Task: estimate the MACE-MPA-0 (machine-learned potential) result for a Sb-on-Si substitution (Sb_{Si}) (site 2 of 4) in Pt3RuZr4Si4 in Pm, #6 (substituted fraction x = 1/8).
Answer: substitutional energy 1.31 eV

Task: estimate the r2SCAN meta-GGA result for MgZn3O4 in Pm-3m (remark: doubtful: it includes the strain energy of another functional's geometry).
Answer: MgO–ZnO mixing energy (Fm-3m endmembers as reference) -4.172 meV atom⁻¹

Task: estimate the PBE+D3 result for the corundum-type indium sulphide (10-11) surface (5.5 Å thick) (remark: doubtful: it includes the strain energy of another functional's geometry).
Answer: surface energy γ 0.47 J m⁻²

Q: What does r2SCAN meta-GGA give for a neutral N-site vacancy (V_{N}) (site 3 of 4) in Nb7TiN8 in Pmm2, #25 (32-atom host supercell, chemical potentials taken from the elemental phases)?
A: The E_f is 3.13 eV.

Q: What does PBE+D3(BJ) give for a sheet of Hf3TiS8 in P2/m (1 layer)?
A: The valence band maximum below the vacuum level is 6.19 eV.

Task: estimate the DFT (PBE) result for the Ru2LaSi2 (101) surface in I4/mmm, #139 (11.7 Å thick).
Answer: ⟨dNN⟩ 2.535 angstrom, film thickness (nucleus to nucleus) 10.49 angstrom and smallest interatomic separation 2.341 angstrom

Task: estimate the DFT-LDA result for rock-salt zinc(II) oxide in Fm-3m, #225.
Answer: calculated largest spacing between adjacent energy levels near the Fermi level 0.600 eV and calculated E_gap (HOMO-LUMO) 0.600 eV
Experiment gives ZnO (wurtzite, P63mc) a band gap of 3.2 eV.

Task: estimate the HSE06@PBE result for P substituting for O in rutile GeO2 in P42/mnm (under -2% of biaxial strain in the (001) plane, 1 in 16).
Answer: calculated largest spacing between adjacent energy levels near the Fermi level 1.264 eV, calculated E_gap (HOMO-LUMO) 1.264 eV, total spin magnetic moment of the cell 1 μ_B and largest local magnetic moment (spin contribution) 0.304 μ_B
In the lab, undoped GeO2 (rutile, P42/mnm) shows an optical gap of 5.35 eV (direct-allowed transition).

Q: What does DFT (PBEsol) give for the (11-20) surface plane of sodium bismuth disulfide (NaBiS2) in R-3m, #166 (8.0 Å thick)?
A: The valence band maximum below the vacuum level is 4.79 eV.

Q: What does revPBE give for a two-dimensional crystal of lanthanum diiodide (LaI2) in I4/mmm, #139 (3-layer-thick film)?
A: The WF is 3.91 eV.

Task: estimate the r2SCAN+D3(BJ)-ATM result for the GaInS3 (11-20) surface in R3c, #161 (12.7 Å thick).
Answer: valence band maximum below the vacuum level 6.93 eV

Q: What does SevenNet-0 (machine-learned potential) give for the Al3CuNiIr (110) surface in P4mm, #99 (4.2 Å thick)?
A: The surface energy γ is 1.39 J m⁻².